Simulation summary

β-Si3N4 in P63/m, Ge on N's site, charge -2, spin 1/2, on the N site with 3 Si at a mean 1.74 Å, about Cs symmetry, nucleus: N with 3 Si at 1.67 to 1.83 Å, 1.83 Å from the atom with the most spin, mean of 2 alike by HSE06 (remark: this charge is never the stable one) -> principal ¹⁴N hyperfine value (smallest in size) 61.8 MHz, principal ¹⁴N hyperfine value (middle in size) 62.2 MHz, principal ¹⁴N hyperfine value (largest in size) 73.2 MHz, core-polarization part of the isotropic ¹⁴N hyperfine coupling -2.40 MHz
wurtzite GaN in P63mc, Sb on Ga's site, charge +1, spin 1/2, about C3v symmetry, nucleus: N with 3 Ga at 1.97 Å and 1 Sb at 2.07 Å, 3.44 Å from the atom with the most spin, mean of 3 alike by HSE06 -> principal ¹⁴N hyperfine value (smallest in size) 59.6 MHz, principal ¹⁴N hyperfine value (middle in size) 59.7 MHz, principal ¹⁴N hyperfine value (largest in size) 81.4 MHz, core-polarization part of the isotropic ¹⁴N hyperfine coupling -6.06 MHz